First-principles data

the aqueous cleavage of the Si-O bond of Si(OH)3-OB(OH)3⁻ (a cluster model of borosilicate glass) by HF2⁻ with NH4⁺, 3 further explicit waters, etchant at 1 mol/L, its parts already together, associative path by PBE0-D3(BJ)/SMD//B3LYP-D4 (remark: this method missed its lab check; in ωB97M-V/SMD it lies below a neighboring minimum, so is no barrier from that side) → Gibbs energy of the third transition state relative to the separated reactants (Si-O breaks, 25 °C) 19.4 kJ/mol